Compound & System & Functional & Remark & Result \\
\hline
interstitial oxygen in a monoclinic HfO$_2$(010) stack between TiN(001) electrodes & 2.3 Å deep in the electrode from interface 1, areal density 9.4×10¹³ cm⁻² & LAK & one site in one model; the defect moves or rebonds away from this site; not checked against measurements & defect formation energy at the electrode Fermi level, referenced to O$_2$ molecules 0.26 eV \\
gaseous CoF3 & - & PBE0-D3(BJ) & - & dipole moment 0.00 D; energy of the highest occupied molecular orbital -11.09 eV; calculated energy difference between the LUMO and the HOMO 5.87 eV; ZPVE 15.9 kJ/mol; standard molar entropy at 298 K 308 J/(mol K); harmonic IR peak position of the most intense band 750 cm^-1 \\